{"formula": "B27-TiB", "xc": "r²SCAN", "reflectance at 58.4 nm by TDDFT [%]": 24.1, "reflectance at 30.4 nm by TDDFT [%]": 1.46, "depth of absorption at 58.4 nm by TDDFT [nm]": 12.4, "depth of absorption at 30.4 nm by TDDFT [nm]": 10.0}
{"formula": "ReAlSi", "sg": "Pnma", "xc": "r²SCAN", "reflectance at 58.4 nm by TDDFT [%]": 38.4, "reflectance at 30.4 nm by TDDFT [%]": 0.33, "depth of absorption at 58.4 nm by TDDFT [nm]": 14.2, "depth of absorption at 30.4 nm by TDDFT [nm]": 61.7}
{"formula": "SeCl4", "sg": "I4_1/amd", "xc": "LDA", "reflectance at 58.4 nm by TDDFT [%]": 5.5, "reflectance at 30.4 nm by TDDFT [%]": 0.19, "depth of absorption at 58.4 nm by TDDFT [nm]": 13.6, "depth of absorption at 30.4 nm by TDDFT [nm]": 415.4, "depth of absorption at 30.4 nm over that at 58.4 nm": 30.6}
{"formula": "Mo3B", "sg": "Cmcm", "xc": "LDA", "reflectance at 58.4 nm by TDDFT [%]": 39.7, "reflectance at 30.4 nm by TDDFT [%]": 4.46, "depth of absorption at 58.4 nm by TDDFT [nm]": 5.7, "depth of absorption at 30.4 nm by TDDFT [nm]": 5.7}
{"formula": "W9Al2Si", "sg": "P42/mmc", "xc": "LDA", "reflectance at 58.4 nm by TDDFT [%]": 35.0, "reflectance at 30.4 nm by TDDFT [%]": 0.67, "depth of absorption at 58.4 nm by TDDFT [nm]": 8.1, "depth of absorption at 30.4 nm by TDDFT [nm]": 17.0}
{"formula": "Ba3Al4Si", "sg": "P6_3mc", "xc": "LDA", "reflectance at 58.4 nm by TDDFT [%]": 2.8, "reflectance at 30.4 nm by TDDFT [%]": 0.32, "depth of absorption at 58.4 nm by TDDFT [nm]": 15.8, "depth of absorption at 30.4 nm by TDDFT [nm]": 84.6}